Computed values

| Crystal | Symmetry | Case | Theory | Remark | Result |
|---|---|---|---|---|---|
| La4C2Cl5 | Immm | r2SCAN structure, axes a < b < c | LAK + Boltzmann transport with a constant relaxation time | the same calculation in r2SCAN missed its lab check on Hall coefficients for a constant mean free path; without dispersion, so weakly bound layers or chains may lie too far apart; a component's sign depends on the scattering that is assumed; may not be converged; so anisotropic that a polycrystal's value can lie far from the mean; numerically unsure, as it hardly conducts in one direction | ordinary R$_{H}$ at 295 K (H ∥ a, low-field limit, negative if electron-like) -41.5 ×10⁻¹⁰ m³/C; weak-field ordinary Hall coefficient at 295 K with the magnetic field along the b axis -21.2 ×10⁻¹⁰ m³/C; low-field ordinary Hall coefficient R$_{H}$ at 295 K for B ∥ c -20.4 ×10⁻¹⁰ m³/C; ordinary R$_{H}$ at 295 K (low-field limit, directional average, negative if electron-like) -27.7 ×10⁻¹⁰ m³/C |
| cubic Laves phase Mo$_{2}$Hf | - | cell and coordinates from the r²SCAN meta-GGA | PBEsol + Boltzmann transport with a constant relaxation time | the same calculation in r2SCAN missed its lab check on Hall coefficients for a constant mean free path | normal Hall coefficient at 295 K (low field, negative for n-type conduction) 1.25 ×10⁻¹⁰ m³/C |
| CuMg$_{2}$ | Fddd | structure optimized with r2SCAN, axes chosen so that c > b > a | PBEsol + Boltzmann transport with a constant mean free path | the same calculation in r2SCAN missed its lab check | ordinary R$_{H}$ at 295 K (H ∥ a, low-field limit, negative if electron-like) 1.22 ×10⁻¹⁰ m³/C; weak-field ordinary Hall coefficient at 295 K with the magnetic field along the b axis 0.640 ×10⁻¹⁰ m³/C; low-field ordinary Hall coefficient R$_{H}$ at 295 K for B ∥ c -3.27 ×10⁻¹⁰ m³/C; ordinary R$_{H}$ at 295 K (low-field limit, directional average, negative if electron-like) -0.471 ×10⁻¹⁰ m³/C |
| Al$_{2}$RhLi | Fm-3m | - | r2SCAN + Boltzmann transport with electron-phonon scattering | this method missed its lab check on Hall coefficients for a constant mean free path | normal Hall coefficient at 295 K (low field, negative for n-type conduction) 0.695 ×10⁻¹⁰ m³/C; 295 K carrier Hall mobility (phonon scattering only) 8.1 cm2/V·s |
| HgMg | Pm-3m | - | r2SCAN + Boltzmann transport with electron-phonon scattering | this method missed its lab check on Hall coefficients for a constant mean free path; the functionals disagree on the Hall coefficient's sign; the phonons aren't converged | normal Hall coefficient at 295 K (low field, negative for n-type conduction) 0.130 ×10⁻¹⁰ m³/C; 295 K carrier Hall mobility (phonon scattering only) 1.9 cm2/V·s |
| fluorite-type purple gold | - | - | PBEsol + Boltzmann transport with electron-phonon scattering | the same calculation in r2SCAN missed its lab check on Hall coefficients for a constant mean free path | normal Hall coefficient at 295 K (low field, negative for n-type conduction) 1.75 ×10⁻¹⁰ m³/C; 295 K carrier Hall mobility (phonon scattering only) 30 cm2/V·s |
| Bi$_{6}$AgS$_{9}$ | C2/m | r²SCAN geometry, b < a < c setting | PBEsol + Boltzmann transport with a constant relaxation time | the same calculation in r2SCAN missed its lab check on Hall coefficients for a constant mean free path; without dispersion, so weakly bound layers or chains may lie too far apart; a component's sign depends on the scattering that is assumed; so anisotropic that a polycrystal's value can lie far from the mean; numerically unsure, as it hardly conducts in one direction | ordinary R$_{H}$ at 295 K (low-field limit, directional average, negative if electron-like) -39.7 ×10⁻¹⁰ m³/C |
| AlY$_{2}$ | Pnma | r²SCAN geometry, b < a < c setting | HSE06 + Boltzmann transport with a constant mean free path | the same calculation in r2SCAN missed its lab check | ordinary R$_{H}$ at 295 K (H ∥ a, low-field limit, negative if electron-like) 0.735 ×10⁻¹⁰ m³/C; weak-field ordinary Hall coefficient at 295 K with the magnetic field along the b axis 4.86 ×10⁻¹⁰ m³/C; low-field ordinary Hall coefficient R$_{H}$ at 295 K for B ∥ c -9.14 ×10⁻¹⁰ m³/C; ordinary R$_{H}$ at 295 K (low-field limit, directional average, negative if electron-like) -1.18 ×10⁻¹⁰ m³/C |
| MoLu$_{6}$Sb$_{2}$ | P-62m | cell and coordinates from the r²SCAN meta-GGA | r2SCAN with spin–orbit coupling + Boltzmann transport with a constant relaxation time | the same calculation in r2SCAN missed its lab check on Hall coefficients for a constant mean free path; without dispersion, so weakly bound layers or chains may lie too far apart; a component's sign depends on the scattering that is assumed; so anisotropic that a polycrystal's value can lie far from the mean | ordinary R$_{H}$ at 295 K (H ∥ a, low-field limit, negative if electron-like) -99.2 ×10⁻¹⁰ m³/C; low-field ordinary Hall coefficient R$_{H}$ at 295 K for B ∥ c -16.6 ×10⁻¹⁰ m³/C; ordinary R$_{H}$ at 295 K (low-field limit, directional average, negative if electron-like) -71.7 ×10⁻¹⁰ m³/C |
| Sn$_{5}$Rh$_{6}$B$_{2}$ | P-62m | cell and coordinates from the r²SCAN meta-GGA | PBEsol + Boltzmann transport with a constant relaxation time | the same calculation in r2SCAN missed its lab check on Hall coefficients for a constant mean free path | ordinary R$_{H}$ at 295 K (H ∥ a, low-field limit, negative if electron-like) 2.26 ×10⁻¹⁰ m³/C; low-field ordinary Hall coefficient R$_{H}$ at 295 K for B ∥ c -2.54 ×10⁻¹⁰ m³/C; ordinary R$_{H}$ at 295 K (low-field limit, directional average, negative if electron-like) 0.660 ×10⁻¹⁰ m³/C |
| NiNbP | Pnma | r²SCAN geometry, b < a < c setting | LAK + Boltzmann transport with a constant mean free path | the same calculation in r2SCAN missed its lab check; the mean Hall coefficient's sign depends on the scattering that is assumed | ordinary R$_{H}$ at 295 K (H ∥ a, low-field limit, negative if electron-like) 16.5 ×10⁻¹⁰ m³/C; weak-field ordinary Hall coefficient at 295 K with the magnetic field along the b axis 18.6 ×10⁻¹⁰ m³/C; low-field ordinary Hall coefficient R$_{H}$ at 295 K for B ∥ c -22.5 ×10⁻¹⁰ m³/C; ordinary R$_{H}$ at 295 K (low-field limit, directional average, negative if electron-like) 4.20 ×10⁻¹⁰ m³/C |
| Rh2B | Pnma | r2SCAN structure, axes b < a < c | r2SCAN with spin–orbit coupling + Boltzmann transport with a constant relaxation time | the same calculation in r2SCAN missed its lab check on Hall coefficients for a constant mean free path; a component's sign depends on the scattering that is assumed | ordinary R$_{H}$ at 295 K (H ∥ a, low-field limit, negative if electron-like) -1.08 ×10⁻¹⁰ m³/C; weak-field ordinary Hall coefficient at 295 K with the magnetic field along the b axis -2.72 ×10⁻¹⁰ m³/C; low-field ordinary Hall coefficient R$_{H}$ at 295 K for B ∥ c 1.84 ×10⁻¹⁰ m³/C; ordinary R$_{H}$ at 295 K (low-field limit, directional average, negative if electron-like) -0.654 ×10⁻¹⁰ m³/C |
| MnP-type IrSi | Pnma | r2SCAN structure, axes b < a < c | PBEsol + Boltzmann transport with a constant relaxation time | the same calculation in r2SCAN missed its lab check on Hall coefficients for a constant mean free path; the lattice has imaginary phonons at 295 K in one or more functionals; so anisotropic that a polycrystal's value can lie far from the mean | ordinary R$_{H}$ at 295 K (H ∥ a, low-field limit, negative if electron-like) 5.69 ×10⁻¹⁰ m³/C; weak-field ordinary Hall coefficient at 295 K with the magnetic field along the b axis 3.30 ×10⁻¹⁰ m³/C; low-field ordinary Hall coefficient R$_{H}$ at 295 K for B ∥ c 3.75 ×10⁻¹⁰ m³/C; ordinary R$_{H}$ at 295 K (low-field limit, directional average, negative if electron-like) 4.25 ×10⁻¹⁰ m³/C |
| Bi$_{3}$Se$_{4}$ | R-3m | cell and coordinates from the r²SCAN meta-GGA | HSE06 + Boltzmann transport with a constant mean free path | the same calculation in r2SCAN missed its lab check; without dispersion, so weakly bound layers or chains may lie too far apart; so anisotropic that a polycrystal's value can lie far from the mean | ordinary R$_{H}$ at 295 K (H ∥ a, low-field limit, negative if electron-like) -8.09 ×10⁻¹⁰ m³/C; low-field ordinary Hall coefficient R$_{H}$ at 295 K for B ∥ c 4.52 ×10⁻¹⁰ m³/C; ordinary R$_{H}$ at 295 K (low-field limit, directional average, negative if electron-like) -3.88 ×10⁻¹⁰ m³/C |
| Pb$_{3}$Y | Pm-3m | - | r2SCAN + Boltzmann transport with electron-phonon scattering | this method missed its lab check on Hall coefficients for a constant mean free path; may not be converged | normal Hall coefficient at 295 K (low field, negative for n-type conduction) 0.263 ×10⁻¹⁰ m³/C; 295 K carrier Hall mobility (phonon scattering only) 0.94 cm2/V·s |
| Nb2OsB2 | P4/mnc | r2SCAN structure | PBEsol + Boltzmann transport with a constant mean free path | the same calculation in r2SCAN missed its lab check | ordinary R$_{H}$ at 295 K (H ∥ a, low-field limit, negative if electron-like) 4.58 ×10⁻¹⁰ m³/C; low-field ordinary Hall coefficient R$_{H}$ at 295 K for B ∥ c -4.35 ×10⁻¹⁰ m³/C; ordinary R$_{H}$ at 295 K (low-field limit, directional average, negative if electron-like) 1.60 ×10⁻¹⁰ m³/C |
| Pd$_{2}$YGe | Pnma | r2SCAN-optimized geometry, lattice parameters a > b > c | r2SCAN + Boltzmann transport with a constant mean free path | this method missed its lab check; the bands' parts of the mean Hall coefficient nearly cancel, so unequal scattering could change even its sign; so anisotropic that a polycrystal's value can lie far from the mean | ordinary R$_{H}$ at 295 K (H ∥ a, low-field limit, negative if electron-like) -1.80 ×10⁻¹⁰ m³/C; weak-field ordinary Hall coefficient at 295 K with the magnetic field along the b axis 3.29 ×10⁻¹⁰ m³/C; low-field ordinary Hall coefficient R$_{H}$ at 295 K for B ∥ c -11.6 ×10⁻¹⁰ m³/C; ordinary R$_{H}$ at 295 K (low-field limit, directional average, negative if electron-like) -3.37 ×10⁻¹⁰ m³/C |
| Sc$_{3}$P | Pnma | r²SCAN geometry, c < a < b setting | HSE06 + Boltzmann transport with a constant relaxation time | the same calculation in r2SCAN missed its lab check on Hall coefficients for a constant mean free path; the mean Hall coefficient's sign depends on the scattering that is assumed | ordinary R$_{H}$ at 295 K (H ∥ a, low-field limit, negative if electron-like) 19.9 ×10⁻¹⁰ m³/C; weak-field ordinary Hall coefficient at 295 K with the magnetic field along the b axis -10.2 ×10⁻¹⁰ m³/C; low-field ordinary Hall coefficient R$_{H}$ at 295 K for B ∥ c 39.0 ×10⁻¹⁰ m³/C; ordinary R$_{H}$ at 295 K (low-field limit, directional average, negative if electron-like) 16.2 ×10⁻¹⁰ m³/C |
| CuYP$_{2}$ | P4/nmm | cell and coordinates from the r²SCAN meta-GGA | HSE06 + Boltzmann transport with a constant mean free path | the same calculation in r2SCAN missed its lab check; the mean Hall coefficient's sign depends on the scattering that is assumed; so anisotropic that a polycrystal's value can lie far from the mean; numerically unsure, as it hardly conducts in one direction | ordinary R$_{H}$ at 295 K (H ∥ a, low-field limit, negative if electron-like) 1.19 ×10⁻¹⁰ m³/C; low-field ordinary Hall coefficient R$_{H}$ at 295 K for B ∥ c 2.06 ×10⁻¹⁰ m³/C; ordinary R$_{H}$ at 295 K (low-field limit, directional average, negative if electron-like) 1.48 ×10⁻¹⁰ m³/C |
| AuBe5-type Cu$_{5}$Zr | - | - | r2SCAN + Boltzmann transport with electron-phonon scattering | this method missed its lab check on Hall coefficients for a constant mean free path | normal Hall coefficient at 295 K (low field, negative for n-type conduction) -0.667 ×10⁻¹⁰ m³/C; 295 K carrier Hall mobility (phonon scattering only) 2.0 cm2/V·s |
| D03 Ni$_{3}$Sb | - | cell and coordinates from the r²SCAN meta-GGA | r2SCAN with spin–orbit coupling + Boltzmann transport with a constant relaxation time | the same calculation in r2SCAN missed its lab check on Hall coefficients for a constant mean free path; the lattice has imaginary phonons at 295 K in one or more functionals | normal Hall coefficient at 295 K (low field, negative for n-type conduction) 0.215 ×10⁻¹⁰ m³/C |
| BeIr$_{5}$Mg$_{2}$B$_{2}$ | P4/mbm | cell and coordinates from the r²SCAN meta-GGA | LAK + Boltzmann transport with a constant relaxation time | the same calculation in r2SCAN missed its lab check on Hall coefficients for a constant mean free path; may not be converged; so anisotropic that a polycrystal's value can lie far from the mean | ordinary R$_{H}$ at 295 K (H ∥ a, low-field limit, negative if electron-like) 1.04 ×10⁻¹⁰ m³/C; low-field ordinary Hall coefficient R$_{H}$ at 295 K for B ∥ c 0.022 ×10⁻¹⁰ m³/C; ordinary R$_{H}$ at 295 K (low-field limit, directional average, negative if electron-like) 0.702 ×10⁻¹⁰ m³/C |
| 211 MAX phase AlNb$_{2}$C | - | - | r2SCAN + Boltzmann transport with electron-phonon scattering | this method missed its lab check on Hall coefficients for a constant mean free path; so anisotropic that a polycrystal's value can lie far from the mean | ordinary R$_{H}$ at 295 K (H ∥ a, low-field limit, negative if electron-like) -4.01 ×10⁻¹⁰ m³/C; low-field ordinary Hall coefficient R$_{H}$ at 295 K for B ∥ c -0.427 ×10⁻¹⁰ m³/C; ordinary R$_{H}$ at 295 K (low-field limit, directional average, negative if electron-like) -2.81 ×10⁻¹⁰ m³/C; phonon-limited Hall mobility at 295 K from direction-averaged transport coefficients 17 cm2/V·s |
| Al$_{2}$Au$_{3}$Sr | Pnma | r2SCAN-relaxed structure, b < c < a | r2SCAN with spin–orbit coupling + Boltzmann transport with a constant relaxation time | the same calculation in r2SCAN missed its lab check on Hall coefficients for a constant mean free path; a component's sign depends on the scattering that is assumed | ordinary R$_{H}$ at 295 K (H ∥ a, low-field limit, negative if electron-like) 0.169 ×10⁻¹⁰ m³/C; weak-field ordinary Hall coefficient at 295 K with the magnetic field along the b axis -6.74 ×10⁻¹⁰ m³/C; low-field ordinary Hall coefficient R$_{H}$ at 295 K for B ∥ c -10.7 ×10⁻¹⁰ m³/C; ordinary R$_{H}$ at 295 K (low-field limit, directional average, negative if electron-like) -5.76 ×10⁻¹⁰ m³/C |